DFT results

Calculations on LiFePO4 (space group Cmcm) with r2SCAN+U yield a calculated Eg^dir of 3.55 eV.